First-principles data

rev-vdW-DF2//r2SCAN+rVV10 predicts that HBr adsorbed on bare Si(111), with adatoms and rest atoms (2×2) (coverage 0.65 per nm², intact) (remark: the same calculation in r2SCAN+rVV10 missed its lab check; at best metastable, as a reacted form is lower in r2SCAN+rVV10) has an energy of adsorption, negative when adsorption is favorable of -0.41 eV. optB88-vdW//rev-vdW-DF2 predicts that CH3I on Al/Cu-terminated η2-CuAl(001) (axis setting b < c < a) (remark: the same calculation in rev-vdW-DF2 missed its lab check) has an Ead (negative = bound) of -0.65 eV and a formation energy w.r.t. CH4(g) + HI(g) + H2(g) of -0.02 eV. r2SCAN+rVV10 predicts that CoCp(CO)2 adsorbed on a free monolayer of WS2 (coverage 0.72 per nm², intact) (remark: not checked against measurements) has an energy of adsorption, negative when adsorption is favorable of -0.53 eV. r2SCAN+rVV10//rev-vdW-DF2 gives Co/Si-terminated CoSi2(110) with adsorbed CH3CH2CH3 (remark: the same calculation in rev-vdW-DF2 missed its lab check) an Ead (negative = bound) of -0.43 eV and a formation energy relative to CH4(g) and H2(g) of 1.08 eV.